| Compound | Case | Method | d_min(Cl_ads···Si_surf), nonbonded [angstrom] | Largest change in Si-Cl bond length on adsorption [angstrom] | Largest change in Si-H bond length on adsorption [angstrom] |
|---|---|---|---|---|---|
| SiHCl3 adsorbed on bare α-quartz SiO2(0001), closed by siloxane bridges | coverage 0.70 per nm², intact | r2SCAN+rVV10 | 3.71 | -0.003 | 0.000 |